First-principles data

* MgPH in No. 135: HSE06 hybrid DFT magnetic moment 0.00 μB/atom